First-principles data

r²SCAN predicts that a (10-10) slab of trigonal NbTi2C3 (P-3m1) (8.0-Å-thick slab) has an E_surf of 3.8 J/m^2.

HSE06 predicts that a (1 0 1) slab of tetragonal Mo4BSi (P4/mcc) (5.5-Å-thick slab) (remark: doubtful: it includes the strain energy of another functional's geometry) has an E_surf of 2.8 J/m^2.

SevenNet-0 (machine-learned potential) gives a (0 0 1) slab of monoclinic Mg2Au9 (C2/m) (6.2-Å-thick slab) an E_surf of 0.8 J/m^2.

r²SCAN predicts that a (11-20) slab of rhombohedral RbAlSbH (R3m) (4.4-Å-thick slab) has an E_surf of 0.4 J/m^2.

r2SCAN+rVV10 gives a (1 1 0) slab of tetragonal Ni3AgAl4 (P4/mmm) (8.1-Å-thick slab) an E_surf of 1.8 J/m^2.

r²SCAN predicts that the (10-10) surface of LaPd2Ga (P63/mmc) (11.4 Å film) has an E_surf of 1.4 J/m^2.

r²SCAN predicts that a (10-10) slab of hexagonal Yb3AuIn3Ge2 (P-62m) (6.3-Å-thick slab) has an E_surf of 1.0 J/m^2.

r2SCAN+rVV10 gives the (100) surface of LuAu3 (Pmmn) (7.4 Å film) an E_surf of 1.4 J/m^2.

SCAN+rVV10 predicts that a (1 1 0) slab of triclinic PdSeI2 (P-1) (10.7-Å-thick slab) (remark: doubtful: it includes the strain energy of another functional's geometry) has an E_surf of 0.1 J/m^2.

HSEsol gives the (110) surface of TiTaCo2 (P4/mmm) (6.0 Å film) (remark: doubtful: it includes the strain energy of another functional's geometry) an E_surf of 2.8 J/m^2.

HSE06 predicts that a (1 0 0) slab of tetragonal BaAgSF (P4/nmm) (8.4-Å-thick slab) has an E_surf of 0.6 J/m^2.

SOGGA predicts that a (1 1 0) slab of monoclinic Pd5Ge (C2/m) (4.4-Å-thick slab) (remark: doubtful: it includes the strain energy of another functional's geometry) has an E_surf of 1.7 J/m^2.